Simulation summary

| formula | system | theory | remark | result |
|---|---|---|---|---|
| amorphous SiO$_{2}$ after drying, with 1.4 free OH/nm² and exposed, strained Si centers | Hf atom (bonded to 4 Cl, and to O of the surface) of intact adsorbed HfCl4, 0.69 nm⁻² coverage | r2SCAN+rVV10 | one small patch, and a learned potential made the glass; the surface is metastable, as it has a lower form; at best metastable, as a reacted form is lower | shortest bond length Hf-Cl 2.31 Å; longest bond length Hf-Cl 2.36 Å; bond length Hf-O (to the surface) 2.30 Å; height above the adsorbate-free surface's top heavy atom 0.5 Å |
| amorphous InGaZnO4 | O atom (bonded to 2 Ga and 2 Zn; to 1 Ga and 2 Zn without the defect; 2.97 Å from the defect) at interstitial H (charge -1; as H on metal; nearest metals Zn at 1.7 Å, Zn at 1.8 Å, Ga at 3.0 Å, Ga at 3.0 Å and Zn at 3.2 Å) | r²SCAN | such values missed their lab check; a learned potential made the glass; usually not the lowest form at this charge | quadrupole coupling C_Q of ¹⁷O -3.39 MHz; field-gradient asymmetry η 0.25 |